Simulation summary

r2SCAN predicts that an O atom (bonded to 3 Ga; 2.70 Å from the defect) at interstitial H (charge -1; as a hydroxyl; nearest metals Zn at 2.2 Å, Ga at 2.2 Å, Ga at 2.6 Å, Zn at 2.8 Å and In at 3.1 Å) in InGaZnO4 in the amorphous phase (remark: such values missed their lab check; a learned potential made the glass; metals trap two of the electrons, and in HSE06 such forms are almost never as stable as charge +1; includes a lasting rearrangement of the glass) has a quadrupole coupling C_Q of ¹⁷O of 5.47 MHz and a field-gradient asymmetry η of 0.35. rev-vdW-DF2 on r2SCAN+rVV10 geometries predicts that one Ne atom in organosilicate glass (SiCOH) with one methyl group to three Si (modelled as Si30C10O55H30) (at one cell's bottleneck, centred 2.1 Å from the nearest atom of the undisturbed glass, closest contact Ne to H 2.25 Å) (remark: not checked against measurements; the glass is a bond-switching model) has a barrier to permeation (highest point of the easiest path through the glass, relative to the free gas) of 0.21 eV and a barrier to diffusion (highest point of the easiest path through the glass, relative to the lowest site) of 0.31 eV. r2SCAN gives an Ag interstitial (Ag_{i}) in HfZrO4 [Pc] (an ordered alloy, in the lowest form on its migration path) (remark: a rival form or path lies close; not checked against measurements) a relaxation volume (charge +2, Fermi level at the valence band top) of 18.4 Å³ and a relaxation volume (charge +2, Fermi level at the conduction band bottom) of 22.5 Å³. ωB97M-V/SMD//B3LYP-D4 predicts that the aqueous cleavage of the Ga-P bond of Ga(OH)2(H2O)-PH2 (a cluster model of GaP) by HBr (3 further explicit waters, etchant at 1 mol/L, its parts already together, a path on which the metal first binds the new group) (remark: this method missed its lab check; the change with temperature is unreliable; the metal has fewer neighbors than in many solids, so may react far more easily than its film; the metal may hold too few waters; ωB97M-V's barriers on metals are below measured ones) has a Gibbs energy barrier at 80 °C (largest rise from the reactants or any minimum reached first) of 74.5 kJ/mol and a log10 of the Eyring rate per bond in s⁻¹ (80 °C, 1 mol/L of preassociated etchant) of 1.8. transition-state theory on r2SCAN+rVV10 predicts that the reaction Al-O + H2 → Al-H + H-O of one molecule with one Al-O bond in Al2O3 glass (at one 1.79 Å bond picked as typical, with the attacked Al bonded to 5 O, and the leaving O to 3 Al at angles of 121° and 129° to the bond) (remark: not checked against measurements; a learned potential made the glass; may be several orders of magnitude too high; the search is unsure in glasses with a metal; rough, as the saddle's unstable mode wasn't resolved; the attacked bond doesn't fully break; a higher saddle may lie on the way; no tunnelling or back reaction) has a log10 of the rate per bond in s⁻¹ (in equilibrium with the gas at 1 bar, 25 °C) of -41.5. r2SCAN+rVV10 gives Al,Ga-codoped polar orthorhombic (Pca2_1) ZrO2 with Al on 3.12% and Ga on 3.12% of the cation sites and compensating vacancies on 1.56% of the O sites (stress-free, one quasi-random Zr30AlGaO63 cell) a mean Bader charge of Al of 2.59 e, a mean Bader charge of Zr of 2.69 e, a mean Bader charge of Ga of 2.02 e and a mean Bader charge of O of -1.35 e. r2SCAN ΔSCF on r2SCAN+rVV10 geometries predicts that an F atom (bonded to W) of intact adsorbed WF6 on bare Mo(110) slab (coverage 0.89 per nm²) (remark: its lab check passed, but had no case like this; partly dissociated, with a bond stretched by over 18%; at best metastable, as a reacted form is lower) has a core-level F 1s binding energy (from the Fermi level, calibrated to one measured line) of 683.40 eV. PBEsol predicts that the band of the Si-H stretch of SiH bonded to three Si (one mode per cell) at the reacting site after the step GeH4(g) → GeH3* + H* (at the two atoms of one dimer (bare Si and bare Si)) on silicon (001) (clean, 2x1 reconstruction) (2.4 nm² cell) (remark: not checked against measurements; the product may have lower forms) has an infrared intensity (per cell, field normal to the surface) of 4.4 km/mol.